Computed values

At the r²SCAN level, the lanthanum ruthenium cadmium boride LaRu2Cd2B (space group P4/mmm, #123) ((001) plane strained biaxially by +3%) shows a calculated Eg of 0.00 eV.